formula  space group  system  lab value  theory  result
tetragonal Nb4SrBaO12  #123  conduction-band electrons  -  r2SCAN with spin–orbit coupling  maximum power factor per unit relaxation time (PF/τ) for Seebeck magnitudes ≥ 100 μV/K at 300 K 23 ×10¹⁰ W/(m K² s)
hexagonal Pd2Si  #189  -  resistivity = 30 μΩ cm (single crystal, high-purity bulk)  r2SCAN meta-GGA  bulk resistivity at room temperature 22.0 μΩ-cm